DFT results

We ran DFT (r2SCAN) on RbLiZnH$_4$ in P2$_1$/m and found that its ⟨V$_{Bader}$⟩(Rb) is 27.9 Å3, its ⟨V$_{Bader}$⟩(Li) is 3.9 Å3, its ⟨V$_{Bader}$⟩(Zn) is 16.5 Å3 and its ⟨V$_{Bader}$⟩(H) is 12.8 Å3.
We ran DFT (r2SCAN) on W$_4$Mo$_3$ in I4/mmm and found that its ⟨V$_{Bader}$⟩(W) is 16.3 Å3 and its ⟨V$_{Bader}$⟩(Mo) is 15.1 Å3.